{"formula": "fragmentation of adsorbed Mo(CO)6 into Mo(CO)5 and CO adspecies on Si-terminated Mo5Si3(110)", "xc": "rev-vdW-DF2", "Mo–C distance in the transition state, breaking bond [Å]": 2.23, "magnitude of the imaginary frequency at the transition state in the rigid-slab approximation [cm-1]": 154, "transition-state net Bader charge of the adsorbate [e]": -0.87, "zero-point vibrational energy correction to the forward reaction barrier [eV]": -0.06}